quartz (silicon(IV) oxide) (P3_221, No. 154), Sn–vacancy complex (Sn_{Si}–Vac_{O}), charge +2, atom: O with 3 Si at 1.77 to 1.84 Å, 1.8 Å from the defect | r²SCAN ΔSCF (remark: such values missed their lab check; an unsure alignment) | O 1s core-electron binding energy shift (ΔCEBE) relative to the pristine lattice: 3.39 eV | initial-state O 1s binding-energy shift with respect to the pristine crystal: 3.82 eV
InGaZnO4 in a low-density amorphous state at 4.75 g/cm³, O atom (of a hydroxyl; neighbours Ga at 1.94 Å (which has 4 O), Zn at 2.07 Å (4 O), Zn at 2.44 Å (5 O); H at 0.990 Å; 0.99 Å from the defect) at interstitial H (charge -1; as a hydroxyl; nearest metals Ga at 2.4 Å, Ga at 2.5 Å, Zn at 2.5 Å, Zn at 3.2 Å and In at 3.4 Å) | LAK ΔSCF on r²SCAN geometries (remark: a learned potential made the glass; metals trap two of the electrons, and in HSE06 such forms are almost never as stable as charge +1; includes a lasting rearrangement of the glass; without the cell's charged background, about 0.2 eV higher per unit of positive charge) | ΔBE(O 1s) relative to the O mean in the defect-free film: 1.64 eV
monoclinic zirconium(IV) oxide, interstitial H atom, charge +1, atom: O with 1 H at 0.98 Å, 3 Zr at 2.21 to 2.30 Å and 1 O at 2.61 Å, 1.0 Å from the defect | HSE06 ΔSCF on r²SCAN geometries (remark: such values missed their lab check; r2SCAN's shift here is over 25% off that measured for like bonds) | O 1s BE shift referenced to the same crystallographic site in the pristine host: 2.48 eV | O 1s core-level binding energy shift relative to the average over O sites in the perfect crystal: 2.23 eV
hexagonal lanthanum sesquioxide (P-3m1, No. 164), vacancy–vacancy complex (Vac_{La}–Vac_{O}), charge -1, on the O site with 4 La at 2.37 to 2.45 Å, atom: O with 3 La at 2.28 to 2.33 Å, 2.5 Å from the defect | HSE06 ΔSCF on r²SCAN geometries (remark: such values missed their lab check) | O 1s BE shift referenced to the same crystallographic site in the pristine host: -0.56 eV | O 1s core-level binding energy shift relative to the average over O sites in the perfect crystal: -0.43 eV
all-amorphous HfO2-on-InGaZnO4 stack, O atom (bonded to 2 Ga at 1.86 to 1.89 Å, 1 Hf at 2.26 Å and 1 In at 2.34 Å; 3.3 Å from the defect's centre; 2.0 Å into the amorphous InGaZnO4 from the interface) at interstitial H (charge +1; 0.4 Å into the amorphous HfO2 from the interface) in a stack | PBEsol ΔSCF on HSE06 geometries (remark: atoms' shifts narrowly missed their lab check; one small model of the interface; includes a wider rearrangement of the stack) | E_B − ⟨E_B⟩ for O 1s (average taken inside the amorphous InGaZnO4 without the defect): 0.78 eV | initial-state O 1s CLS vs. the mean line of the defect-free a-InGaZnO4 interior: 0.64 eV | screening contribution to the O 1s binding-energy shift with respect to the average inside the a-InGaZnO4 without the defect: 0.14 eV
alpha-aluminum(III) oxide (R-3c, No. 167), F substitutional on O, charge -1, atom: O with 3 Al at 1.81 to 1.85 Å and 1 F at 2.23 Å, 2.2 Å from the defect | r²SCAN ΔSCF (remark: such values missed their lab check) | O 1s core-electron binding energy shift (ΔCEBE) relative to the pristine lattice: -1.21 eV | initial-state O 1s binding-energy shift with respect to the pristine crystal: -1.24 eV | final-state relaxation contribution to the O 1s BE shift from the perfect-lattice value: 0.03 eV
Cl/Si(100)-(2×1) (1 ML, one Cl per dimer atom), O atom (in C3H6O2; bonded to C, and to Si of the surface) of reacted EtCOOH (inserted into a surface Si-Si bond), adsorbed at an areal density of 0.85/nm² | PBEsol ΔSCF on r²SCAN+rVV10 geometries (remark: not checked against measurements; other products may be lower) | core-level O 1s binding-energy shift (relative to O bonded to C in gaseous EtCOOH): -0.91 eV
HfO2(-111) (monoclinic, hydroxylated, 2.3 terminal OH nm⁻² + 2.3 bridging OH nm⁻²), O atom (bonded to C) of intact adsorbed Mo(CO)6, adsorbed at an areal density of 0.76/nm² | PBEsol ΔSCF on r²SCAN+rVV10 geometries (remark: not checked against measurements; a bond of the surface opens) | core-level O 1s binding-energy shift (relative to O bonded to C in gaseous hexacarbonylmolybdenum): -1.82 eV
non-crystalline Ga2O3, O atom (neighbours Ga at 1.81 Å (which has 4 O), Ga at 1.96 Å (5 O), Ga at 2.07 Å (4 O); 2.69 Å from the defect) at interstitial H (charge -1; as H on metal; nearest metals Ga at 1.5 Å, Ga at 2.9 Å, Ga at 2.9 Å, Ga at 3.0 Å and Ga at 3.3 Å) | LAK ΔSCF on r²SCAN geometries (remark: not checked against measurements; a learned potential made the glass; usually not the lowest form at this charge; without the cell's charged background, about 0.2 eV higher per unit of positive charge) | ΔBE(O 1s) relative to the O mean in the defect-free film: -0.79 eV
amorphous Ga-Zn-O with Ga:Zn = 1:5, O atom (of a hydroxyl; neighbours Ga at 1.93 Å (which has 4 O), Zn at 2.12 Å (4 O), Zn at 2.37 Å (3 O); H at 0.979 Å; 0.98 Å from the defect) at interstitial H (charge -1; as a hydroxyl; nearest metals Zn at 2.3 Å, Zn at 2.4 Å, Ga at 2.5 Å, Zn at 2.5 Å and Zn at 2.6 Å) | HSE06 ΔSCF on r²SCAN geometries (remark: a learned potential made the glass; it may ionize in a larger cell; metals trap two of the electrons, and in HSE06 such forms are almost never as stable as charge +1; includes a lasting rearrangement of the glass; without the cell's charged background, about 0.2 eV higher per unit of positive charge) | ΔBE(O 1s) relative to the O mean in the defect-free film: 1.37 eV
o-Hf0.5Zr0.5O2(100) on a-SiO2, O atom (bonded to 1 Si at 1.69 Å, 1 Zr at 2.20 Å and 1 Hf at 2.48 Å; 2.0 Å from the defect's centre; 0.1 Å into the amorphous SiO2 from the interface) at an O vacancy (charge +2; 1.8 Å into the orthorhombic Hf0.5Zr0.5O2 from the interface) in a stack | PBEsol ΔSCF on HSE06 geometries (remark: atoms' shifts narrowly missed their lab check; one small model of the interface; the alloy is an ordered stand-in) | ΔE_B(O 1s) relative to the same atom in the defect-free system: 1.27 eV | O 1s chemical shift due to initial-state effects, relative to the same atom in the defect-free system: 1.51 eV | screening part of the defect-induced O 1s core-level shift (same atom, with vs. without the defect): -0.24 eV
Al2O3 on cation-terminated In0.5Ga0.5As(001), O atom (bonded to 2 Al at 1.75 Å and 1 In at 2.15 Å; 1.3 Å into the amorphous Al2O3 from the interface) in a stack | PBEsol ΔSCF on HSE06 geometries (remark: atoms' shifts narrowly missed their lab check; one small model of the interface; the alloy is an ordered stand-in) | O 1s BE shift (reference: mean peak position inside the amorphous Al2O3 film): -0.61 eV | initial-state component of the oxygen 1s chemical shift from the mean peak position inside the amorphous Al2O3: 0.08 eV | final-state term of ΔE_B(O 1s) relative to the mean line inside the a-Al2O3: -0.69 eV